Computed values

crystal & system & functional & remark & result \\
\hline
AlH2(iPr-amd) adsorbed on Cu(111) & iPr-amd: N,N'-diisopropylacetamidinate & rev-vdW-DF2 & this method missed its lab check; some starts fell apart, so it may be short-lived & energy of adsorption (negative = exothermic) -1.77 eV; ΔEf [Al(s), CH4(g), NH3(g), H2(g) reference] 4.45 eV \\
GaEt3 adsorbed on a free sheet of graphene & undissociated, 0.77 molecules/nm² & RPBE-D3//r2SCAN+rVV10 & not checked against measurements & adsorption energy, defined as E(adsorbate/surface) − E(surface) − E(free adsorbate) -0.70 eV \\
EtCOOH adsorbed on hydroxylated monoclinic ZrO2(-111), with 4.5 bridging OH per nm² & undissociated, 0.75 molecules/nm² & RPBE-D3//r2SCAN+rVV10 & not checked against measurements; at best metastable, as a reacted form is lower in r2SCAN+rVV10; a bond of the surface opens & adsorption energy, defined as E(adsorbate/surface) − E(surface) − E(free adsorbate) -1.24 eV \\
atomic F adsorbed on α-cristobalite SiO2(101) with 4.9 F per nm² & adsorbate density 0.61 nm^-2 & rev-vdW-DF2//r2SCAN+rVV10 & not checked against measurements; a bond of the surface opens & adsorption energy, defined as E(adsorbate/surface) − E(surface) − E(free adsorbate) -1.13 eV; adsorption energy relative to ½ F2 0.05 eV \\
tmeda adsorbed on Al/Co-terminated CoAl(110) & tmeda: tetramethylethylenediamine & rev-vdW-DF2 & this method missed its lab check & energy of adsorption (negative = exothermic) -1.36 eV; ΔEf (vs. CH4(g), NH3(g), H2(g)) 4.39 eV \\
CH3CHCHC(CH3)O adspecies on the Al termination of CuAl2(001) (theta phase) & - & rev-vdW-DF2 & this method missed its lab check & energy of adsorption (negative = exothermic) -2.37 eV; ΔEf (vs. CH4(g), H2O(g), H2(g)) 3.03 eV \\
WF6/RuAl(110), clean surface & undissociated, 1.00 molecules/nm² & rev-vdW-DF2 & the same calculation in r2SCAN+rVV10 missed its lab check; partly dissociated, with a bond stretched by over 18%; at best metastable, as a reacted form is lower in r2SCAN+rVV10 & adsorption energy, defined as E(adsorbate/surface) − E(surface) − E(free adsorbate) -1.58 eV \\
SiCl4/NiO(100), clean surface & undissociated, 0.73 molecules/nm² & r2SCAN+rVV10 & not checked against measurements; no Hubbard U & adsorption energy, defined as E(adsorbate/surface) − E(surface) − E(free adsorbate) -1.87 eV \\
Hdmap adsorbed on Al/Ni-terminated NiAl(110) & Hdmap: 1-dimethylamino-2-propanol & r2SCAN+rVV10//rev-vdW-DF2 & the same calculation in rev-vdW-DF2 missed its lab check & energy of adsorption (negative = exothermic) -1.21 eV; formation energy w.r.t. CH4(g) + H2O(g) + NH3(g) + H2(g) 3.87 eV \\
H2Se adsorbate on a bare α-Al2O3(0001) slab & undissociated, 0.73 molecules/nm² & HSE06-D3//r2SCAN+rVV10 & not checked against measurements; at best metastable, as a reacted form is lower in r2SCAN+rVV10 & adsorption energy, defined as E(adsorbate/surface) − E(surface) − E(free adsorbate) -1.07 eV \\
AlHBr2 adsorbed on W(110) & - & RPBE//rev-vdW-DF2 & the same calculation in rev-vdW-DF2 missed its lab check; some starts fell apart, so it may be short-lived & energy of adsorption (negative = exothermic) -2.03 eV; formation energy w.r.t. Al(s) + HBr(g) + H2(g) -3.65 eV \\
RuCpEt(CO)2 adsorbed on amorphous Si2N2O with 1.7 NH2, 3.4 OH and 3.4 NH per nm² & undissociated, 0.85 molecules/nm² & rev-vdW-DF2//r2SCAN+rVV10 & not checked against measurements; one small patch, and a learned potential made the glass; the surface is metastable, as it has a lower form & adsorption energy, defined as E(adsorbate/surface) − E(surface) − E(free adsorbate) -0.72 eV \\
AlHMe2 adsorbed on Ru(0001), with a full layer of H in fcc hollows & undissociated, 0.99 molecules/nm² & vdW-DF2 & not checked against measurements; counts from the monomer, though the vapour can be largely dimers; a bond of the surface opens & adsorption energy, defined as E(adsorbate/surface) − E(surface) − E(free adsorbate) -0.75 eV \\
SiH2I2/Ge(100)-(2×1)-Cl (one Cl bonded to each dimer atom) & undissociated, 0.78 molecules/nm² & HSE06-D3//r2SCAN+rVV10 & not checked against measurements; at best metastable, as a reacted form is lower in r2SCAN+rVV10 & adsorption energy, defined as E(adsorbate/surface) − E(surface) − E(free adsorbate) -0.45 eV \\
adsorbed CH3Br on ε-TaN(10-11) (N termination) & - & r2SCAN+rVV10//rev-vdW-DF2 & the same calculation in rev-vdW-DF2 missed its lab check & energy of adsorption (negative = exothermic) -1.40 eV; ΔEf (vs. CH4(g), HBr(g), H2(g)) -0.55 eV \\
C2H4 on clean amorphous InGaZnO4 & undissociated, 0.86 molecules/nm² & ωB97M-V//r2SCAN+rVV10 & not checked against measurements; one small patch, and a learned potential made the glass; a bond of the surface opens & adsorption energy, defined as E(adsorbate/surface) − E(surface) − E(free adsorbate) -1.30 eV \\